Computed values

C-on-Si substitutional center near the interface of SiO2 with the polar basal planes of 4H-SiC, a-SiO2/4H-SiC(000-1) C-face, interface 2, 1.3 Å into the a-SiO2, site bonded to 4 O
functional: TASK
remark: one site in one model; one charge is only metastable; the same calculation in HSE06 missed its lab check
defect level (+2/+1) above EV of 4H-SiC: -0.28 eV
defect level (+2/0) above EV of 4H-SiC: -0.17 eV
defect level (+1/0) above EV of 4H-SiC: -0.07 eV